Calculations on ZrTiV2Co4Si4 (Pm) with PBEsol (remark: doubtful: it includes the strain energy of another functional's geometry) yield an enthalpy of formation of -0.75 eV per atom. With PBEsol, we obtain for the Hg_Al defect in nickel monoaluminide (NiAl) (R-3m) (1 out of 16) an electronic density of states near the Fermi level (within about 0.4 eV) of 0.506 states/eV per atom. With PBEsol, we obtain for a neutral Fe vacancy in FeMn (Pm-3m) (32-atom cell, Fe-rich) an E_form of 2.18 eV. With GW (G0W0 from PBE), we obtain for tetragonal sodium tantalate (P4/mbm) a theoretical band gap E_g of 3.52 eV. When NaTaO3 (orthorhombic, Pnma) is measured, the band gap is 4.1 eV (direct).